Computed values

Si-H bond cleavage of cluster SiH2(GeH3)-H (SiGe model) by F⁻(aq) with NH4⁺(aq), 3 additional explicit water molecules, 1 M preassociated etchant, associative pathway by r²SCAN-D4/SMD//B3LYP-D4 (remark: this method missed its lab check; the change with temperature is unreliable) -> log10(k_Eyring/s⁻¹) per bond at 80 °C with 1 mol/L pre-associated etchant -0.8
the aqueous cleavage of the Ga-O bond of [Ga(OH)3-OSi(OH)3]⁻ (a cluster model of a silicate of Ga) by OH⁻, 3 further explicit waters, etchant at 1 mol/L, hydrolysis by PBE0-D3(BJ)/SMD//B3LYP-D4 (remark: this method missed its lab check; the change with temperature is unreliable; continuum solvation is poor at so high a charge; the metal has fewer neighbors than in many solids, so may react far more easily than its film; the metal may hold too few waters; ωB97M-V's barriers on metals are below measured ones; forms with a further bridge, which can be much lower, were left out) -> log10 of the reaction rate per bond in 1/s from the Eyring equation at 80 °C with 1 M etchant 6.4
amorphous In-Zn oxide (In:Zn = 1:1), In atom (bonded to 6 O; 3.94 Å from the defect) at interstitial H (charge -1; as H on metal; nearest metals In at 1.8 Å, In at 2.7 Å, Zn at 2.9 Å, In at 2.9 Å and Zn at 3.5 Å) by LAK on r²SCAN geometries (remark: such values missed their lab check, which had only other elements; a learned potential made the glass; the structure isn't a minimum in HSE06; usually not the lowest form at this charge) -> ¹¹⁵In quadrupolar coupling constant C_Q -401 MHz
Janus monolayer Ge2STe of SnS type with Ge–S in the top sublayer and Ge–Te in the bottom sublayer, nonpolar reference, fully relaxed by r2SCAN (remark: not checked against measurements; the gap closes away from the polar form, so it's sensitive to the k-mesh) -> total energy minus that of the polar form 259.09 meV per 4-atom cell
CH3 on Si-terminated NiSi2(111) with 1.7 preadsorbed PF3 per nm², simulation cell of 1.15 nm² in the surface plane by RPBE//rev-vdW-DF2 (remark: the same calculation in rev-vdW-DF2 missed its lab check on clean surfaces; an adsorbed state may be short-lived) -> adsorption energy, with more negative values meaning stronger binding -2.37 eV, adsorption energy relative to that on the clean surface (positive = destabilized) -0.08 eV
monoclinic HfO2 (P21/c), S on O's site next to a vacancy of O, on the O site with 3 Hf neighbours at a mean 2.08 Å and the O site with 3 Hf neighbours at a mean 2.08 Å, net spin 1 μB at charge -1 and 0 μB at charge -2 by HSE06 (remark: it has rearranged away from the named sites; one charge is never the lowest (negative U); such barriers missed their lab check, and real ones can be far lower) -> classical electron capture barrier at charge -1 from the configuration coordinate diagram 0.04 eV, activation barrier for capture of an electron at charge -1, Marcus model 0.04 eV
hexagonal Pd2Si (No. 189), structure type Fe2P, tensile axis ∥ [2-1-10], other σ_ij = 0 by r2SCAN -> dilatation at 1% applied strain in tension 0.1 %, dilatation at 2.5% applied strain in tension 0.4 %, dilatation at 5% applied strain in tension 0.9 %, dilatation at 7.5% applied strain in tension 1.4 %, dilatation at 10% applied strain in tension 2.0 %, dilatation at 12.5% applied strain in tension 2.5 %
interstitial Ga near the interface of amorphous Al2O3 on amorphous InGaZn4O7, 1.0 Å into the amorphous InGaZn4O7 from interface 1, bonded to 5 O at charge +3, bonded to 3 O + 1 Zn at charge +1 by HSE06 (remark: one site in one model; a metastable level; includes a wider rearrangement of the stack; the defect moves or rebonds away from this site; this method missed its lab check) -> (+2/+1) charge transition level above the VBM of amorphous InGaZn4O7 2.04 eV, trap depth below the conduction band of amorphous InGaZn4O7, +2/+1 transition 0.43 eV, (+2/+1) charge transition level above the VBM of amorphous Al2O3 1.93 eV, trap depth below the conduction band of amorphous Al2O3, +2/+1 transition 3.51 eV